LaAlO (No. 129) was studied in DFT (r2SCAN), where its a-axis lattice constant equals 3.996 Å, its c-axis lattice parameter equals 8.484 Å, its density equals 4.458 g/cm3, its average nearest-neighbor distance ⟨dNN⟩ equals 2.552 Å and its average bond length from Al to its 4 closest atoms equals 2.953 Å. Ba substituting for Rb (10-fold site) in Rb5CoTeO2 (P4/mmm) (1 in 20) was studied in DFT (r2SCAN) (remark: doubtful: the moment doesn't fit the electron count, so bands are partly filled on this k-mesh), where its total spin moment per cell equals 8.5 μB and its largest atomic spin magnetic moment equals 1.786 μB. A neutral In-site vacancy (V_{In}) (11-fold site) in ZrIrIn5 (No. 123) (28-atom supercell) was studied in DFT (PBEsol), where its density of electronic states g(E) within roughly 0.4 eV on either side of the Fermi level equals 0.404 states/eV per atom. Within DFT (PBEsol), a neutral Sc vacancy (10-fold site) in Sc8AgGa2 (C2/m) (33-atom cell, from the pure elements) is found to have a formation energy of 0.77 eV.